Simulation summary

The (-111) facet of C5H9CdClN2S3 (P-1) (terminated by 3 H over H, from the bulk band edges) was studied in HSE06, where its ionization energy equals 6.61 eV. Within r2SCAN, the (001) surface of AgHg2AlS4 (I-42m) (ending in half a plane of Hg over 2 S, from the bulk band edges) is found to have an ionization energy of 5.72 eV. Within HSE06, the (0001) surface of NiPtF6 (R-3) (ending in half a plane of Ni over 3 F, from the bulk band edges) is found to have an ionization energy of 11.23 eV. Within r2SCAN, the (010) facet of BaN3Cl (P21/m) (terminated by BaN3Cl over BaN3Cl, from the bulk band edges) is found to have an ionization energy of 6.10 eV. The (010) facet of KDy(SO4)2·H2O (P21/c) (terminated by OH over OH and O, from the bulk band edges) was studied in r2SCAN (remark: 4f levels left out), where its ionization energy equals 7.95 eV. Within HSE06, the (110) facet of In2Sr3P4 (Pnnm) (terminated by P over In, Sr and P, from the bulk band edges) is found to have an ionization energy of 4.55 eV. The (101) facet of In2CuAgS4 (I-4) (terminated by S over In, from the bulk band edges) was studied in HSE06, where its ionization energy equals 6.13 eV. Within HSE06, the (01-12) facet of rhombohedral Sn2K2O3 (terminated by Sn2O2 over K2O, from the bulk band edges) is found to have an ionization energy of 3.67 eV. The (100) facet of double perovskite InBa2SbO6 (terminated by InSbO4 over O, from the bulk band edges) was studied in HSE06, where its ionization energy equals 6.64 eV. Within r2SCAN, the (11-22) facet of ZrGa2Ba3O8 (P-3m1) (terminated by Ga over BaO, from the bulk band edges) is found to have an ionization energy of 4.81 eV. The (102) surface of Ta2O5 (Pmma) (ending in half a plane of TaO over O, from the bulk band edges) was studied in r2SCAN, where its ionization energy equals 6.18 eV. The (100) surface of Ba3Al4O9 (P-1) (ending in BaO over Ba, from the bulk band edges) was studied in r2SCAN, where its ionization energy equals 4.92 eV. The (11-1) facet of Cd2Ge2AsP3 (C2) (terminated by As over CdGe, from the bulk band edges) was studied in HSE06, where its ionization energy equals 5.47 eV. The (100) facet of MoSb2O6 (P-1) (terminated by Sb over O and O, from the bulk band edges) was studied in r2SCAN, where its ionization energy equals 5.37 eV. Within HSE06, the (021) facet of brookite titanium(IV) oxide (terminated by 2 O over Ti2O, from the bulk band edges) is found to have an ionization energy of 8.39 eV. In experiments on TiO2 (anatase, I41/amd), the ionisation energy is 7.3 eV (valence band maximum relative to vacuum). Within HSE06, the (010) facet of paraelectric tin hexathiohypodiphosphate (terminated by S over S, from the bulk band edges) is found to have an ionization energy of 6.34 eV. Within HSE06, the (110) facet of GaZn2CuS4 (I-42m) (terminated by CuGaS2 over Zn2S2, from the bulk band edges) is found to have an ionization energy of 6.19 eV. Within HSE06, the (101) facet of GaAg2BSe4 (I-4) (terminated by Ag over Se and Ag, from the bulk band edges) is found to have an ionization energy of 5.56 eV. Within r²SCAN+rVV10, the (100) facet of BaGe2S5 (Fd-3m) (terminated by S over 2 S (out of Ge2S2), half a plane of Ba, 2 Ge (out of Ge2S2) and 4 S, from the bulk band edges) is found to have an ionization energy of 7.00 eV. The (100) facet of InCa11Sb9 (Iba2) (terminated by 2 Ca over Sb, from the bulk band edges) was studied in r²SCAN+rVV10, where its ionization energy equals 3.80 eV. The (112) facet of Co3Rb2S4 (Ibam) (terminated by S over Rb, from the bulk band edges) was studied in HSE06, where its ionization energy equals 5.36 eV. Within HSE06, the (101) surface of YAsTe (Pnma) (ending in YTe over Te, from the bulk band edges) is found to have an ionization energy of 4.29 eV. Within r2SCAN, the (0001) facet of V3Ba5O12F (P63/m) (terminated by half a plane of Ba over 3 O, from the bulk band edges) is found to have an ionization energy of 5.71 eV. The (110) facet of chalcopyrite cadmium germanium diphosphide (terminated by P over CdGe, from the bulk band edges) was studied in r2SCAN, where its ionization energy equals 5.34 eV.